{"compound": "MgO(111) after surface hydroxylation, with 13.1 OH/nm² in bridging positions", "system": "surface O atom (bonded to 3 Mg, and to B of the adsorbate; 0.3 Å above the adsorbate-free surface's top heavy atom) beside intact adsorbed BCl3, coverage = 1.09/nm2", "method": "HSE06 ΔSCF on r2SCAN+rVV10 geometries", "remark": "its lab check passed, but had no case like this; a bond of the surface opens", "core-level O 1s binding energy (from the vacuum level of the adsorbate-free surface, calibrated to one measured line) [eV]": 533.46, "core-level O 1s binding-energy shift (relative to the substrate's own line) [eV]": 1.37}
{"compound": "gaseous PbF4", "system": "name: lead tetrafluoride", "method": "binary-encounter-Bethe (BEB) theory on G0W0 levels//ωB97X-D3(BJ)", "remark": "this method missed its lab check; too low, as an outer core shell is left out", "peak total electron-impact ionization cross section [Å²]": 7.78}
{"compound": "an N vacancy with added O near the interface of Si3N4 on the polar faces of Al0.25Ga0.75N", "system": "1.4 Å into the Al0.25Ga0.75N from interface 1, the metal face, (0001), of Al0.25Ga0.75N against Si3N4", "method": "HSE06", "remark": "one site in one model; shallow levels aren't counted", "stable charge across the gap of Al0.25Ga0.75N [e]": 1}
{"compound": "reaction Al(iPr-amd)(C2H5)2* → Al(iPr-amd)(C2H5)* + C2H5* on Al/Cu-terminated η2-CuAl(001) (axes b < c < a)", "system": "iPr-amd: N,N'-diisopropylacetamidinate", "method": "RPBE//rev-vdW-DF2", "remark": "this method puts whole depositions too far uphill", "reaction energy (each species adsorbed separately) [eV]": -1.33}
{"compound": "diffusion of the pair of substitutional Sb and a vacancy on Si sites along the (011) twin boundary in MnP-type NiSi", "method": "PBEsol", "remark": "not checked against measurements", "segregation energy from the same defect in bulk NiSi (negative if bound) [eV]": -0.25}
{"compound": "(0001) surface of β-Si3N4 bearing 6.0 OH and 6.0 NH per square nanometer", "system": "band of the antisymmetric C-H stretch of CH3 bonded to N (the higher in wavenumber of 2 such; 3 modes per cell) at the reacting site after the step O-H* + Hf(NMe2)4 → O-Hf(NMe2)3* + HNMe2, simulation cell of 1.5 nm²", "method": "PBEsol", "remark": "not checked against measurements; the product may have lower forms", "infrared intensity (per cell, field normal to the surface) [km/mol]": 0.7}
{"compound": "N-terminated ε-TaN(10-11) slab with C in a subsurface interstitial position", "system": "1.2 × 10¹⁴ C atoms/cm², most stable position in the 2.15–4.3 Å depth range", "method": "BEEF-vdW on rescaled rev-vdW-DF2 geometries", "remark": "the same calculation in rev-vdW-DF2 missed its lab check on pure metals; metastable, as a structure with a displaced host atom lies lower", "absorption energy (C taken from gaseous CH4 minus 2 H2, negative if exothermic) [eV]": 5.26, "energy relative to C on the surface [eV]": 3.45}
{"compound": "Si(100)-2×1 fully covered by F-Si-Si-F dimers", "system": "one impact of a neutral 25 eV Kr atom, incident along the surface normal, aim point 0.1 Å from the topmost Si, trajectory 0.59 Å from F (1.5 Å above the top) and 0.10 Å from a top Si, T = 0 K", "method": "r2SCAN", "remark": "not checked against measurements; one trajectory, not a mean", "lasting energy change (of the relaxed slab and whatever left it, at rest, over the untouched slab and the free projectile) [eV]": 6.60}